formula & system & method & minimum Hf–O bond length [angstrom] & maximum Hf–O bond length [angstrom] & surface–adsorbate Hf–N bond length [angstrom] \\
\hline
hydroxylated monoclinic HfO2(-111), with 2.3 terminal OH and 2.3 bridging OH per nm² & surface Hf atom (bonded to 6 O, and to N of the adsorbate; 1.5 Å below the adsorbate-free surface's top heavy atom) beside intact adsorbed trimethyl(pyrrolidino)silane, coverage 0.76 per nm² & r²SCAN+rVV10 & 2.07 & 2.22 & 2.51 \\